Computed values

Q: What does BEEF-vdW give for LiBaInCl6 in P312 (remark: doubtful: it includes the strain energy of another functional's geometry)?
A: The formation enthalpy is -1.90 eV atom⁻¹.